methylated amorphous SiO2 (a model of SiOCH), with 2.8 Si-CH3 and 1.4 OH per nm², carrying the product of O-H* + RuCpEt(CO)2 → O-RuEt(CO)2* + CpH, H2 adsorbed, 1.45 nm² cell, gas at 10 Pa by transition-state theory on optB88-vdW//r2SCAN+rVV10 (remark: not checked against measurements; one patch of a glass that a learned potential made; the adsorbed molecule has a nearly broken bond; the slab may have a lower form) -> log10 of the equilibrium fractional coverage by the intact molecule, ignoring reactions (250 °C) -11.8